Calculated properties

Q: What does r²SCAN+rVV10 on rev-vdW-DF2 geometries give for an ordered monolayer of the carboxylic acid C13H23F3O2 (R-COOH → RCOO* + ½ H2, R = 12,12,12-trifluorododecyl) on bare Co(0001) surface (3.81 × 10¹⁴ molecules/cm², 1 per cell) (remark: this kind of calculation missed its lab check; such changes were mostly too negative)?
A: The coating-induced work function change is -0.65 eV.